formula	case	theory	remark	N_contacts/A for Hf(film)–Ta(electrode) [per nm²]	min. contact length (film Hf to electrode Ta) [Å]	average length of interfacial contacts between Hf atoms of the film and Ta atoms of the electrode [Å]
short-circuited TaN(110)/Hf0.5Zr0.5O2(001)/TaN(110) capacitor with a ferroelectric Pca2_1 film	8 cation planes thick, ordered alloy, rock-salt TaN strained to fit the film, abrupt single-domain model, polarization counted from cubic fluorite, at the interface that the polarization points away from	r²SCAN+rVV10	not checked against measurements; the film reconstructed here	11.4	2.94	3.56
polar o-phase (Pca21) Hf0.5Zr0.5O2 (001) layer between two grounded Ta (001) contacts	8 cation planes thick, ordered alloy, bcc Ta strained to fit the film, abrupt single-domain model, polarization counted from cubic fluorite, at the interface that the polarization points toward	r²SCAN+rVV10	not checked against measurements; the film reconstructed here	15.1	2.98	3.53